First-principles data

crystal	symmetry	case	method	remark	volume [Å3/atom]
LaF₂I	R3̄m	-3% (0001) biaxial strain	PET-OMAD-S+D3(BJ) (machine-learned potential)	-	20
Zr₄ZnCdN	P1̄	-	HSE	-	19
ordered Mo₀.₂₅W₀.₇₅S₀.₇₅Se₁.₂₅	P3m1	-	rev-vdW-DF2	-	20
CuAgSb₂O₄	P1	-	GGA-PBEsol	doubtful: it relaxed to a cell whose proportions differ from the given one's by over 8%	16
Mg2CdZnTe4	Cm	-	HSE	-	33
Ti₂WPt₃	P3m1	at 6 GPa	GGA-PBEsol	-	15
Nb₂MoO₈	Cmm2	-	HSE	-	14
NaBe₂Zn₂P₃	R3m	R3m chemical order, 67% hetero-pairs	PET-OMat-S+D3(BJ) (machine-learned potential)	-	16
TiCr2Ag9	P4/mmm	-	HSE	-	18
BaBi₂Sc₂O₇	R32	-	HSE	-	21
RuSi	Fm-3m	-	TM	-	14
Hf₂Si	I4/mcm	-	PET-OMat-S (machine-learned potential)	-	19
CuGaBr₄	I4̄	-	B1WC	-	29
Hf₂LuCo₉	R3̄m	-	PET-OMat-S (machine-learned potential)	-	13
WCrFe	Imma	-	MS-B86bl	-	12
Hf₅ZrS₃	R3	-	r²SCAN	-	19
Hf₂TaFe₄Ge₄	Immm	-	r²SCAN	doubtful	15
MgVF₆	P4/mmm	P4/mmm chemical order, 67% hetero-pairs	r²SCAN	-	14
anti-ThCr2Si2-type La₂BiO₂	-	-	vdW-DF3-opt1	-	23
In3Bi3Se7S	R3m	+0.75% biaxial strain in the (11-20) plane	r²SCAN	-	30
BaMn₂Ge₂	I4/mmm	-1% (001) biaxial strain	GGA-PBEsol	-	20
MgZrTe2	P63/mmc	at 1 GPa	MS2	-	24
Cd5Hg2Te7	R3m	-	Stillinger-Weber (force field)	-	34
HfNi₅As	P4/mmm	-	vdW-DF2	-	14